Calculated properties

crystal; space group; functional; site magnetic moment (max.) [μ_B]; magnetic polarization J [T]; abs(P(E_F)) [%]; magnetic energy difference ΔE = E_other − E_FM (lowest-energy other order) [meV per magnetic atom]
ruthenium arsenide; Pnma; r²SCAN+rVV10; 0.32; 0.00; 0.0; -12.9